Simulation summary

Task: estimate the r2SCAN result for tetragonal BaTiO3 (P4mm, no. 99) (tetragonal perovskite structure, in shear on (010) along [001], other stresses relaxed) (remark: in r2SCAN the structure is unstable, or nearly so, even before it's strained).
Answer: length of the most stretched Ti–O bond at 0% shear strain 1.993 Å, length of the most stretched Ti–O bond at 1.4% shear strain 2.221 Å, length of the most stretched Ti–O bond at 1.92% shear strain 2.227 Å, length of the most stretched Ti–O bond at 2.4% shear strain 2.233 Å, length of the most stretched Ti–O bond at 3.5% shear strain 2.249 Å and length of the most stretched Ti–O bond at 7% shear strain 2.331 Å